Simulation summary

amorphous InGaZnO<sub>4</sub> generated with a cooling rate of 270 K/ps, In atom (bonded to 4 O; to 5 O without the defect; 2.51 Å from the defect) at an O vacancy (charge 0; the missing O was bonded to 1 In, 2 Ga and 1 Zn; nearest metals Ga at 1.5 Å, Zn at 1.7 Å, Ga at 2.4 Å, In at 2.5 Å and In at 3.5 Å) by HSE06 on r²SCAN geometries (remark: such values missed their lab check, which had only other elements; a learned potential made the glass) → ¹¹⁵In NMR quadrupolar coupling parameter C_Q 185 MHz